Neutral lithium at an interstitial site in monoclinic GeSi6C6Sn in Cm (pure-element reservoirs, 42-atom supercell) was studied in HSE (remark: doubtful: it includes the strain energy of another functional's geometry), where its defect formation enthalpy ΔH_f equals 1.45 eV.
Within r2SCAN+rVV10, a neutral tin vacancy (site 2 of 2) in orthorhombic CaSn4Se5 in Immm (pure-element reservoirs, 30-atom supercell) is found to have a defect formation enthalpy ΔH_f of 0.74 eV.
Within HSE, a neutral indium vacancy in trigonal La3IrIn3Sn2 in P31m (pure-element reservoirs, 27-atom supercell) (remark: doubtful: it includes the strain energy of another functional's geometry) is found to have a defect formation enthalpy ΔH_f of 1.67 eV.
Within PET-OMat-S (machine-learned potential), neutral hydrogen at an interstitial site in tetragonal Rb2AgCuBr4Cl2 in I4/mmm (pure-element reservoirs, 40-atom supercell) is found to have a defect formation enthalpy ΔH_f of 0.01 eV.
A neutral indium vacancy in orthorhombic CoNiInSb in Pmma (pure-element reservoirs, 32-atom supercell) was studied in GGA-PBEsol, where its defect formation enthalpy ΔH_f equals 2.67 eV.
Within r2SCAN+rVV10+SOC, a neutral ruthenium vacancy (next to 3 Al, 3 Ni, 3 Ru and 5 Ti) in trigonal Ti2Ru2NiAl in P3m1 (pure-element reservoirs, 36-atom supercell) (remark: doubtful: it includes the strain energy of another functional's geometry) is found to have a defect formation enthalpy ΔH_f of 1.73 eV.
A neutral rhodium vacancy in cubic ScRhZn4 in F-43m (pure-element reservoirs, 24-atom supercell) was studied in r2SCAN+D3(BJ)-ATM (remark: doubtful), where its defect formation enthalpy ΔH_f equals 3.77 eV.
Within LDA, a neutral As vacancy (next to 4 In) in In5Ga2As3Sb4 in Cm (42-atom cell, from the pure elements) (remark: doubtful: it includes the strain energy of another functional's geometry) is found to have a defect formation enthalpy ΔH_f of 2.33 eV.
A neutral Hg-on-Se antisite (site 5 of 7) in Cd5Hg2Se7 in P1 (28-atom cell, from the pure elements) was studied in r2SCAN+D3(BJ)-ATM, where its defect formation enthalpy ΔH_f equals 3.19 eV.
Within r2SCAN+rVV10, a neutral Sn-on-In antisite in In2SnMoO8 in Cmmm (24-atom cell, from the pure elements) (remark: doubtful: it includes the strain energy of another functional's geometry) is found to have a defect formation enthalpy ΔH_f of -0.46 eV.
Within GGA-PBEsol, a neutral Ta vacancy (site 2 of 4) in Ta15Ru in Pm-3m (32-atom cell, Ru-rich) is found to have a defect formation enthalpy ΔH_f of 2.33 eV.
A neutral Pb vacancy (site 4 of 6) in Pb6SSe2Te3 in P3m1 (36-atom cell, from the pure elements) was studied in MACE-MPA-0 (machine-learned potential), where its defect formation enthalpy ΔH_f equals 1.37 eV.
Within vdW-DF2, neutral oxygen at an interstitial site in tetragonal BaAg2F8 in I422 (pure-element reservoirs, 33-atom supercell) (remark: doubtful: it includes the strain energy of another functional's geometry) is found to have a defect formation enthalpy ΔH_f of 1.51 eV.
A neutral fluorine vacancy (site 2 of 3) in monoclinic AgCu4F8 in C2/m (pure-element reservoirs, 26-atom supercell) was studied in GGA-PBEsol, where its defect formation enthalpy ΔH_f equals 2.96 eV.
A neutral tellurium vacancy (site 1 of 3) in monoclinic Zn2SeTe in Cm (pure-element reservoirs, 36-atom supercell) was studied in r²SCAN (remark: doubtful: it includes the strain energy of another functional's geometry), where its defect formation enthalpy ΔH_f equals 3.07 eV.
A neutral nitrogen vacancy (site 2 of 2) in tetragonal Ga4N3P in I-42m (pure-element reservoirs, 32-atom supercell) was studied in GGA-PBEsol, where its defect formation enthalpy ΔH_f equals 2.22 eV.